According to optPBE-vdW, TaHfMoZrC₂N₂ (C2/m) (remark: doubtful: it includes the strain energy of another functional's geometry) has a ΔE_mix vs. C2/m Zr₂HfTaC₂N₂ and C2/m Mo₂HfTaC₂N₂ of -38.88 meV atom⁻¹.
At the optPBE-vdW level, Ta₂Hf₂Mo₃ZrC₄N₄ (C2/m) (remark: doubtful: it includes the strain energy of another functional's geometry) shows a ΔE_mix vs. C2/m Zr₂HfTaC₂N₂ and C2/m Mo₂HfTaC₂N₂ of -6.367 meV atom⁻¹.